Computed values

| crystal | case | method | remark | result |
|---|---|---|---|---|
| (0001)-oriented Ru with a (2×2) superstructure of hcp-bound O (one O per four surface Ru atoms) | reaction HfCl4 → HfCl3* + Cl* at a full inhibitor layer of (dimethylamino)trimethylsilane (bound by SiMe3(NMe2) → SiC3H9* + C2H6N*; 1.1 per nm²), cell footprint 1.76 nm², gas pressure set to 10 Pa | transition-state theory on rev-vdW-DF2//r2SCAN+rVV10 | not checked against measurements; with estimated vibrations | Arrhenius parameter E_a for the rate constant from the adsorbed state at 250 °C 0.30 eV; log10[k(250 °C)/s⁻¹] for the adsorbed precursor state reacting 10.2; log10(k_rev/s⁻¹) at 250 °C 12.4; log10 of the forward rate per site in s⁻¹ at 250 °C, ignoring the reverse reaction 4.1 |
| Si0.5Ge0.5(100) surface with each dimer's Si bearing OH and its Ge bearing H, on alternate sides of the dimer row | reaction MoCl5 → MoCl4* + Cl* (opening one of the surface's Si-Ge bonds), 1.22 nm² surface unit cell | r2SCAN+rVV10 | not checked against measurements; one random arrangement of the alloy | energy of the adsorbed products relative to the separated reactants, with surface annealing -1.99 eV |
| amorphous Si3N4 with 4.3×10¹⁴ cm⁻² NH2 and 4.3×10¹⁴ cm⁻² NH | reaction [C9H21NO3Si]H* + Hf(NMe2)4 → [C9H21NO3Si]Hf(NMe2)3* + HNMe2 (Hf(NMe2)4 = tetrakis(dimethylamido)hafnium) at a full inhibitor layer of (3-aminopropyl)triethoxysilane (bound by APTES → SiC9H22NO3* + H*; 1.7 per nm²), less one molecule per cell,, 1.16 nm² surface unit cell | r2SCAN+rVV10 | one patch of a glass that a learned potential made; the slab has a lower form | d_short(H-N) of the reacting pairs at the TS 1.28 angstrom; longer reacting H-N distance at the transition state 1.35 angstrom; d_short(Hf-N) of the reacting pairs at the TS 2.22 angstrom; longer reacting Hf-N distance at the transition state 2.53 angstrom |
| bare Mo(110) | reaction Ru(tmm)(CO)3 → Ru(tmm)(CO)3* (between the inhibitors; Ru(tmm)(CO)3 = tricarbonyl(trimethylenemethane)ruthenium) at a full inhibitor layer of (dimethylamino)trimethylsilane (bound by SiMe3(NMe2) → SiC5H14N* + ½ H2; 2.0 per nm²), 1.54 nm² cell, gas at 10 Pa | transition-state theory on rev-vdW-DF2//r2SCAN+rVV10 | not checked against measurements; from a constrained structure, not a true saddle; the inhibitors move aside, over an unknown barrier; the top may be a constrained point on the way into the layer; with estimated vibrations | log10(k_rev/s⁻¹) at 250 °C -32.3; log10 of the reaction probability at 250 °C -9.7 |
| amorphous HfO2 surface with an OH density of 6.7 nm⁻² | reaction O-H* + HfCl4 → O-HfCl3* + HCl at a full inhibitor layer of FC6H4NH2 (bound by FC6H4NH2 + OH* → C6H5NF* + H2O; 3.3 per nm²), 1.19 nm² surface unit cell | r2SCAN+rVV10 | not checked against measurements; from a constrained structure, not a true saddle; one patch of a glass that a learned potential made; the top may be a constrained point on the way into the layer | transition-state energy referenced to the reactants at infinite separation -0.42 eV; ΔE_TS, inhibited minus uninhibited surface, each at its best site 1.22 eV |
| bare TiN(100) | reaction Mo(MeCp)(CO)2(NO) → Mo(MeCp)(CO)2(NO)* (between the inhibitors; Mo(MeCp)(CO)2(NO) = dicarbonyl(methylcyclopentadienyl)(nitrosyl)molybdenum) at a full inhibitor layer of bis(dimethylamino)dimethylsilane (bound by SiMe2(NMe2)2 → SiC4H12N* + C2H6N*; 1.1 per nm²), 1.78 nm² cell, gas at 10 Pa | transition-state theory on rev-vdW-DF2//r2SCAN+rVV10 | not checked against measurements; from a constrained structure, not a true saddle; its electronic state is in doubt; the top may be a constrained point on the way into the layer; the top may be too high; with estimated vibrations | log10 of the net turnover frequency in s⁻¹ at 150 °C, neglecting competing reactions -2.7 |
| a-MoO3 surface (4.1 OH nm⁻²) representing the native oxide of molybdenum | reaction Ru(tmm)(CO)3 → Ru(tmm)(CO)2* + CO (Ru(tmm)(CO)3 = tricarbonyl(trimethylenemethane)ruthenium) at a full inhibitor layer of butanethiol (bound by BuSH + OH* → C4H9S* + H2O; 4.1 per nm²), less one molecule per cell,, 1.46 nm² surface unit cell | HSE06-D3(BJ)//r2SCAN+rVV10 | not checked against measurements; from a constrained structure, not a true saddle; one patch of a glass that a learned potential made | transition-state energy referenced to the reactants at infinite separation 1.56 eV; E_a from the adsorbed state 2.27 eV; ΔE_TS, inhibited minus uninhibited surface, each at its best site 0.52 eV |
| amorphous SiO2 surface with an OH density of 4.1 nm⁻² | reaction O-H* + Ru(acac)3 → O-Ru(acac)2* + Hacac (Ru(acac)3 = tris(acetylacetonato)ruthenium) at a full inhibitor layer of acetic acid (bound by AcOH + OH* → C2H3O2* + H2O; 3.4 per nm²), less one molecule per cell,, cell footprint 1.45 nm², gas pressure set to 10 Pa | transition-state theory on optB88-vdW//r2SCAN+rVV10 | not checked against measurements; one patch of a glass that a learned potential made; the slab has a lower form; with estimated vibrations | log10 of the desorption rate constant of the gaseous product in s⁻¹ at 250 °C 13.0 |